Calculated properties

| formula | space group | system | measured | functional | remark | result |
|---|---|---|---|---|---|---|
| KZn2BO3Cl2 | R32 | Se substituting for Cl, 1 in 8 | - | DFT (PBEsol) | - | a 4.962 Å; lattice constant c 26.24 Å; average distance from the dopant site to its nearest neighbor 2.332 Å; volume change per atom 1.139 % |
| ordered Si0.5Ge0.5O2 | Cmmm, no. 65 | in-plane biaxial strain of -2.25%, (001)-oriented, i.e. {001} in the tetragonal setting | - | DFT (PBEsol) | - | a 5.926 Å; unit-cell edge length b 5.991 Å; lattice constant c 2.824 Å |
| In2SeS | P3m1 | neutral In vacancy (site 3 of 4), 32-atom cell | - | PBE+D3(BJ) | - | avg. 1NN radial relaxation around the defect (+ outward, − inward) -0.765 Å; maximum host-atom displacement 1.243 Å |
| sodium yttrium chloride | R-3, no. 148 | (11-20) surface plane, slab thickness = 7.0 Å | - | HSE06@PBE | - | ionization potential 8.16 eV |
| WP2 | Cmc21 | (010) surface, 16.7 Å film | - | DFT (PBEsol) | - | near-Fermi-level density of states (DOS, window half-width ≈ 0.2 eV) 0.325 states/eV per atom |
| AlBNAs | R3m, no. 160 | - | - | HSE06@PBE | - | theoretical minimum vertical band gap 1.400 eV |
| Ti5V3Si8 | Cmmm | neutral Ti vacancy (site 1 of 3), 32-atom cell, from the pure elements | - | DFT-LDA | doubtful: it includes the strain energy of another functional's geometry | defect formation energy 1.95 eV |
| TaW | Cmme, no. 67 | (110) surface plane, slab thickness = 6.6 Å | - | r2SCAN meta-GGA | - | surface energy γ 3.47 J/m^2 |
| rutile (titanium(IV) oxide) | - | neutral C interstitial, 24-atom simulation cell | undoped TiO2 (rutile, P42/mnm): band gap 3.0 eV (direct) | GFN1-xTB (tight binding) | doubtful | theoretical max. energy gap near E_F 1.776 eV; theoretical energy of the lowest unoccupied state relative to the highest occupied state 0.000 eV |
| TaV2W3 | Cmmm | (010) surface, 8.9 Å film | - | PET-OMat-S (machine-learned potential) | - | surface energy γ 2.78 J/m^2 |
| Al2GaAs3 | Cc, no. 9 | neutral Al-on-Ga antisite, relative to the pure elements, supercell of 36 atoms | - | LAK | doubtful: it includes the strain energy of another functional's geometry | defect formation energy -0.22 eV |
| silicon(IV) oxide | - | (100)-oriented film, ca. 8 Å thick, outermost oxygen exchanged for sulfur | - | HSEsol | - | ionization potential 5.00 eV |